| crystal | symmetry | functional | calculated difference between the minimum direct gap and the fundamental gap with the TASK functional [eV] |
|---|---|---|---|
| YAlS3 | Ama2 | TASK | 0.02 |
| As4HgMgSn2 | I-4, No. 82 | TASK | 0.00 |
| Cd2ZnTe3 | Cc | TASK | 0.00 |
| CdNa2O4Si | I-42m, No. 121 | TASK | 0.74 |
| AlIn2N3 | Cmc2_1, No. 36 | TASK | 0.00 |
| ordered Mg0.8Cd0.2Se | Cmc2_1, No. 36 | TASK | 0.01 |
| AgInMg2Se4 | Pmn2_1, No. 31 | TASK | 0.00 |
| defect chalcopyrite mercury gallium selenide | - | TASK | 0.00 |
| Ba3Br2Si | Immm, No. 71 | TASK | 0.12 |
| SrGeO3 (strontium germanate) | Pm-3m, No. 221 | TASK | 0.80 |
| Li2SrSiSe4 | I-42m | TASK | 0.00 |
| ordered GaSe0.5S0.5 | Pnma, No. 62 | TASK | 0.00 |
| Be2S3Zn | Cc, No. 9 | TASK | 0.24 |
| B36CCa3Ge9 | R3m, No. 160 | TASK | 0.26 |
| CsLi3Te2 | C2/m | TASK | 0.21 |
| ZnAl2Te4 (zinc aluminum telluride) | I-4, No. 82 | TASK | 0.08 |
| Li2SiO3 (lithium metasilicate) | Cmc2_1, No. 36 | TASK | 0.29 |
| ordered Ga0.75Al0.25N | Pm, No. 6 | TASK | 0.00 |
| Li3VO4 (lithium orthovanadate) | Pmn2_1, No. 31 | TASK | 0.05 |
| GeS4Zn2 | I-4, No. 82 | TASK | 0.09 |
| Ca3O7Sn2 | Cmc2_1, No. 36 | TASK | 0.01 |
| F7Rb2Te | C2/c, No. 15 | TASK | 0.06 |
| B8 beryllium selenide | - | TASK | 2.47 |
| MoN6Zr3 | Cmc2_1, No. 36 | TASK | 0.21 |